DFT results

Q: What does DFT-HSE06 give for LiAg24Ca7F48 (No. 8)?
A: The calculated energy gap is 0.5 eV.

Task: estimate the DFT-r2SCAN result for the CoPt (13-2) surface (No. 12).
Answer: electron work function 5.1 eV

Q: What does DFT-r2SCAN give for HfZrTiSi4SbSe (No. 38)?
A: The modulus of rigidity (G) is 86 GPa and the tensile modulus is 204 GPa.

Q: What does r²SCAN+rVV10 give for the K2ZrGe2O7 (10-2) surface (No. 15)?
A: The γ_surf is 1.2 J m-2.

Task: estimate the DFT-r2SCAN result for Sc2Zr2Al4C7 (No. 164).
Answer: net magnetization 0.0 μ_B/atom

Task: estimate the DFT-r2SCAN result for Cs3InO3 (No. 12).
Answer: net magnetization 0.0 μ_B/atom

Task: estimate the a learned potential, on a structure that the potential relaxed and DFT didn't result for MgZrN2 (No. 156).
Answer: volume after relaxation with a machine-learning interatomic potential instead of DFT 12.59 Å^3/atom, ΔEf with both energy and relaxation from an ML potential instead of DFT -1.433 eV per atom and ΔE_MLIP vs. competing phases (MLIP-relaxed, not DFT-relaxed) 108 meV atom⁻¹

Q: What does DFT-r2SCAN give for the Ti2V2AlC3 (10-12) surface (No. 194)?
A: The γ_surf is 2.5 J m-2.